| crystal | case | method | ²⁷Al quadrupolar coupling constant [MHz] | site spin magnetisation (Voronoi-cell integration) [electrons] |
|---|---|---|---|---|
| alpha-Al2O3 | Zn at the Al position complexed with an O vacancy defect (Zn_Al–v_O), charge 0, spin 1/2, about C1 symmetry, nucleus: Al with 5 O at 1.80 to 1.96 Å, 3.33 Å from the atom with the most spin | r2SCAN on HSE06 geometries | 4.69 | 0.101 |
| wurtzite AlN | Tc at the Al position (Tc_Al), charge +1, spin 1/2, about Cs symmetry, nucleus: Al with 4 N at 1.86 to 1.92 Å, 3.14 Å from the atom with the most spin, mean of 2 alike | PBEsol on HSE06 geometries | 5.20 | 0.005 |